Computed values

At the r2SCAN level, Rb2Mg(SeO4)2·6H2O (space group P21/c) shows a Rb 4p PDOS per atom integrated over occupied states of 6.0, a VBM-referenced center of mass of the occupied Rb 4p partial DOS of -7.89 eV, a H 1s PDOS per atom integrated over occupied states of 0.4, a VBM-referenced center of mass of the occupied H 1s partial DOS of -6.28 eV, a Se 4p PDOS per atom integrated over occupied states of 1.4 and a VBM-referenced center of mass of the occupied Se 4p partial DOS of -4.61 eV.

At the r2SCAN+rVV10 level, Ba2NiAs2 (space group C2/m) shows an elastic stiffness C46 of 4.3 GPa.

At the r2SCAN level, monoclinic NaSH (space group #11) shows a first-order pressure coefficient of the electronic gap of 146 meV/GPa, a computed dE_g/d ln V of -3.34 eV, a computed change in the smallest direct energy gap per unit volumetric strain of -3.34 eV and a bulk modulus B of 22.9 GPa.

According to r2SCAN, BaGa (space group Pnma) has a CIELAB lightness of 77, an a* coordinate in CIELAB color space of 0.00, a CIELAB yellow-blue coordinate b* of -1 and a C* of 1.

At the r2SCAN+rVV10 shifted to the HSE06 gap level, C12H16CdN2O10 (space group P-1) shows a n (λ = 589 nm, E at 24° to b) of 1.53, a refractive index at 589 nm at 18° to the c axis of 1.89 and a n(589 nm) at 19° from the a axis of 1.93.

At the r2SCAN+rVV10 level, triclinic C26H30Cl2F2N4O2Pd (space group #2) shows an average net Bader charge per F atom of -0.69 e.

At the r2SCAN level, tetragonal V4Cr3Ga (space group #123) shows a rigidity modulus of 71.7 GPa, an E of 173 GPa, a lateral contraction ratio ν of 0.21, a crystal density of 6.88 g/cc, a bulk modulus B of 98.0 GPa and a universal anisotropy factor A_U of 0.03.

At the r2SCAN level, orthorhombic NaGaSiS4 (space group #63) shows a main component V_zz of the EFG tensor at Na of -0.74 ×10²¹ V/m², an electric field gradient asymmetry η at the sodium nucleus of 0.86, a magnitude of the Na quadrupole coupling constant of 1.85 MHz, a maximum sodium nuclear quadrupole resonance (NQR) frequency of 1.03 MHz, a main component V_zz of the EFG tensor at Ga of 2.04 ×10²¹ V/m² and an electric field gradient asymmetry η at the gallium nucleus of 0.07.

At the r2SCAN+rVV10 level, Li2PbGeBr6 (space group R3) shows an E_hull of 30 meV/atom, a cohesive energy (E_coh) of 3.08 eV per atom, a crystal density of 4.61 g/cc and a SOC-corrected formation energy of -1.119 eV per atom.

At the r2SCAN+rVV10 level, NaMg2(SO3)2(OH)·H2O (space group P-1) shows a bulk modulus B of 45.0 GPa.

At the r2SCAN level, tetragonal ZrTi2InN (space group #123) shows an interband imaginary permittivity ε″ at 3 eV of 14 and an interband imaginary permittivity ε″ at 5 eV of 6.8.

At the r2SCAN level, MgGa4Al3 (space group Pmma) shows a CIELAB lightness of 97, an a* coordinate in CIELAB color space of 0.00, a CIELAB yellow-blue coordinate b* of 0.00 and a C* of 0.00.

At the r2SCAN+rVV10 shifted to the HSE06 gap level, ZrSe2 (space group P63/mmc) shows a long-wavelength limit of the optical refractive index n_∞ of 3.20, an electronic part of the relative permittivity (ε_el) of 10.3, a real refractive index (589 nm) of 3.86, a birefringence Δn at long wavelengths of 0.129, a Δn at 589 nm of 1.646 and a direct optical absorption onset E_onset at 1 μm⁻¹ of 1.41 eV.

According to r2SCAN, tetragonal Mn2PdAu9 (space group #123) has a mean atomic volume of 17 Å3/atom.

At the r2SCAN level, K3PuO4(OH)2·2H2O (space group P21/c) shows an electron effective mass along b of 13 m₀ and an effective electron mass in the c direction of 15 m₀.

At the r2SCAN level, Sr5Ti2N6 (space group C2/c) shows a bulk modulus of 72 GPa.